Within BEEF-vdW on rescaled rev-vdW-DF2 geometries, C at a subsurface interstitial site of the Al/Co-terminated CoAl(110) surface (C in its lowest-energy position at 2.15–4.3 Å depth, 1.5 atoms nm⁻²) (remark: the same calculation in rev-vdW-DF2 missed its lab check on pure metals; a whole plane shifted sideways, so it may depend on the slab's size) is found to have an absorption energy (C taken from gaseous CH4 minus 2 H2, negative if exothermic) of 4.09 eV and an energy relative to C on the surface of 2.27 eV.

The complex formed by substitutional germanium on the indium site and substitutional nitrogen on the oxygen site in c-indium sesquioxide (charge +1, spin 1/2, on the In site with 6 O at a mean 2.18 Å, about C1 symmetry, nucleus: In with 5 O at 2.10 to 2.26 Å and 1 N at 2.50 Å, 2.5 Å from the atom with the most spin) was studied in HSE06 (remark: this charge is never the stable one; the isotropic part lacks core polarization), where its isotropic ¹¹⁵In hyperfine coupling a equals -196 MHz and its axial ¹¹⁵In hyperfine coupling b (A∥ = a + 2b) equals 12.8 MHz.

the gas-phase dissociative electron attachment e⁻ + InCl(NEtMe) → InCl + NEtMe⁻ was studied in r2SCAN-D4//ωB97X-D3(BJ) (remark: not checked against measurements), where its thermochemical threshold energy at 0 K equals 0.05 eV.

Within r2SCAN, an O atom (bonded to 2 W at 2.08 to 2.29 Å and 2 Hf at 2.08 to 2.32 Å; 1.7 Å into the monoclinic HfO2(010) from the electrode's outer plane) in a stack of monoclinic HfO2(010) between W(110) electrodes (remark: one small model of the interface) is found to have a Bader charge of O (ground state) of -1.33 e and a gain of electrons on the atom with a core hole (in the bands within about 1 eV of the Fermi level) of -0.04.